First-principles data

1. BiReO4 (Cmcm): r2SCAN+DMFT at 600 K with no U on the anions, paramagnetic energy of the lowest plasmon by DMFT, for the best-conducting or the mean polarisation 1.93 eV
2. Gd2O2Te (I4/mmm): r2SCAN (remark: without LO-TO splitting) highest zone-center phonon 490 cm⁻¹
3. BaCuScSe3 (Cmcm): r2SCAN magnetic moment 0.00 μB per atom
4. Ag2MoCl6 (R-3), (11-20) surface: r2SCAN+rVV10 surface energy 0.30 J/m²